crystal  space group  experimental value  theory  result
YSI  Pmmn, no. 59  -  r2SCAN+rVV10  enthalpy of formation -2.08 eV per atom
cadmium metasilicate (CdSiO3)  R-3, no. 148  CdSiO3 (phase not stated): formation enthalpy -284.5 kcal/mol (298 K)  r2SCAN  enthalpy of formation -2.21 eV per atom
InGaSe2S  Cc, no. 9  -  r2SCAN  static relative permittivity 10.4
MgSnSeBr2  Cmcm, no. 63  -  HSE06  theoretical E_g 3.10 eV